Calculated properties

## rutile germanium oxide (space group P4_2/mnm), Ir substitutional on Ge, charge 0, spin 1/2, about D2h symmetry, nucleus: Ge with 6 O at 1.86 to 1.91 Å, 3.46 Å from the atom with the most spin, mean of 4 alike
DFT-HSE06 results
remark: the isotropic part lacks core polarization
principal ⁷³Ge hyperfine value (smallest in size): 1.95 MHz
principal ⁷³Ge hyperfine value (middle in size): 1.97 MHz
principal ⁷³Ge hyperfine value (largest in size): 2.03 MHz

## aluminum nitride (AlN), complex of a vacancy on the N sublattice and a Ge substitutional on Al, charge -1, spin 1/2, about Cs symmetry, nucleus: Ge with 3 N at 1.98 to 2.01 Å, part of the defect, 2.86 Å from the atom with the most spin
DFT-HSE06 results
remark: this charge is never the stable one; the isotropic part lacks core polarization
principal ⁷³Ge hyperfine value (smallest in size): 23.8 MHz
principal ⁷³Ge hyperfine value (middle in size): 31.5 MHz
principal ⁷³Ge hyperfine value (largest in size): 32.9 MHz

## diamond-cubic Ge (space group Fd-3m), C on Ge's site next to N on Ge's site, at the measured lattice, charge -2, spin 1/2, about C1 symmetry, nucleus: Ge with 4 Ge at 2.45 to 2.53 Å, 2.53 Å from the atom with the most spin
DFT-HSE06 results
remark: probably depends on the cell's size; rough, as it's sensitive to the k-mesh; the isotropic part lacks core polarization
principal ⁷³Ge hyperfine value (smallest in size): -19.9 MHz
principal ⁷³Ge hyperfine value (middle in size): -20.6 MHz
principal ⁷³Ge hyperfine value (largest in size): -30.5 MHz

## α-aluminium oxide (space group R-3c), complex of a La substitutional on Al and a Ge substitutional on Al, charge 0, spin 1/2, about C1 symmetry, nucleus: Ge with 6 O at 1.94 to 2.15 Å, part of the defect and with the most spin
DFT-HSE06 results
remark: this charge is never the stable one; the isotropic part lacks core polarization
principal ⁷³Ge hyperfine value (smallest in size): -1500 MHz
principal ⁷³Ge hyperfine value (middle in size): -1501 MHz
principal ⁷³Ge hyperfine value (largest in size): -1511 MHz

## hexagonal La2O3 (space group P-3m1), Ge on La's site next to N on O's site, charge +1, spin 1/2, on the O site with 4 La at a mean 2.39 Å, about C1 symmetry, nucleus: Ge with 3 O at 1.78 to 1.82 Å and 1 N at 1.83 Å, part of the defect, 1.83 Å from the atom with the most spin
DFT-HSE06 results
remark: this charge is never the stable one; the isotropic part lacks core polarization
principal ⁷³Ge hyperfine value (smallest in size): 22.1 MHz
principal ⁷³Ge hyperfine value (middle in size): 23.6 MHz
principal ⁷³Ge hyperfine value (largest in size): 24.3 MHz

## zinc-blende SiGe (space group F-43m), Hg substitutional on Si, an ordered alloy, charge 0, spin 1, about C3v symmetry, nucleus: Ge with 3 Si at 2.37 Å and 1 Hg at 2.49 Å, 4.23 Å from the atom with the most spin
DFT-HSE06 results
remark: the ground state is unsure; the isotropic part lacks core polarization
principal ⁷³Ge hyperfine value (smallest in size): 6.01 MHz
principal ⁷³Ge hyperfine value (middle in size): 6.01 MHz
principal ⁷³Ge hyperfine value (largest in size): 7.48 MHz

## β-gallia, complex of an O interstitial and a Ge substitutional on Ga, charge 0, spin 1/2, on the Ga site with 4 O at a mean 1.84 Å, about C1 symmetry, nucleus: Ge with 5 O at 1.79 to 1.88 Å, part of the defect, 1.88 Å from the atom with the most spin
DFT-HSE06 results
remark: this charge is never the stable one; the isotropic part lacks core polarization
principal ⁷³Ge hyperfine value (smallest in size): 9.00 MHz
principal ⁷³Ge hyperfine value (middle in size): 9.91 MHz
principal ⁷³Ge hyperfine value (largest in size): 10.1 MHz

## monoclinic zirconium oxide (space group P2_1/c), complex of a Hf substitutional on Zr and a Ge substitutional on Zr, charge -1, spin 1/2, about C1 symmetry, nucleus: Ge with 3 O at 1.84 to 1.87 Å, part of the defect and with the most spin
DFT-HSE06 results
remark: this charge is never the stable one; the isotropic part lacks core polarization
principal ⁷³Ge hyperfine value (smallest in size): -1058 MHz
principal ⁷³Ge hyperfine value (middle in size): -1059 MHz
principal ⁷³Ge hyperfine value (largest in size): -1106 MHz